With DFT (r2SCAN), we obtain for WCrMo8 (No. 2) a V/N of 15.3 Å3/atom. Calculations on Sc4Se3SCl4 (Fmm2) (+1% biaxial strain in the (001) plane) with HSE06+D3(BJ) yield a V/N of 23.6 Å3/atom.